Simulation summary

## system of two uncharged Pt atoms in free space, Φ = V/V<sub>C</sub>, with V<sub>C</sub> the bare-nucleus Coulomb repulsion, lowest electronic state found
scalar-relativistic r2SCAN results
remark: not checked against measurements
Coulomb screening factor for atoms 1 Å apart: 0.00375
Coulomb screening factor for atoms 1.1 Å apart: 0.00254

## gas-phase NH<sub>3</sub> activation by RhH(CO)<sub>3</sub> through oxidative addition to yield RhH<sub>2</sub>(NH<sub>2</sub>)(CO)<sub>3</sub>
transition-state theory with Eckart tunneling on PW6B95-D3(BJ)//ωB97X-D3(BJ) results
remark: the same calculation in ωB97M-V missed its lab check on rates; may be far slower at low pressure
common logarithm of the high-pressure limiting rate coefficient in cm³ molecule⁻¹ s⁻¹ at 100 °C: -35.9
common logarithm of the high-pressure limiting rate coefficient in cm³ molecule⁻¹ s⁻¹ at 200 °C: -31.1
common logarithm of the high-pressure limiting rate coefficient in cm³ molecule⁻¹ s⁻¹ at 300 °C: -27.9
common logarithm of the high-pressure limiting rate coefficient in cm³ molecule⁻¹ s⁻¹ at 400 °C: -25.7

## bcc Mo(110) / 7 atomic planes of N-terminated rock-salt TiN(111) / fcc Cu(111) junction, bottom-to-top order, 10:9:12 commensurate interface supercell (surface cells per layer), max. strain 1.9%, layer-to-layer twist of close-packed rows 0°, then 29°
r²SCAN results
remark: an idealized interface
interfacial interlayer distance at the lower Mo/TiN interface: 1.26 Å
shortest Mo–N interatomic distance at the lower Mo/TiN interface: 2.08 Å
shortest Mo–Ti interatomic distance at the lower Mo/TiN interface: 2.97 Å

## aqueous conversion of [Bi(C3H4N2)(H2O)7]³⁺ (dodecahedral, singlet, ligand bound by 1 ring N, protonated at ring N) to [Bi(C3H4N2)(H2O)5]³⁺ (pentagonal pyramidal, singlet, ligand bound by 1 ring N, protonated at ring N), balanced by liquid water; ligand, in any protonation state: imidazole
r2SCAN-D4/SMD//B3LYP-D4 with no outer waters results
remark: not checked against measurements
standard free energy change ΔG° at 25 °C: 10.5 kJ/mol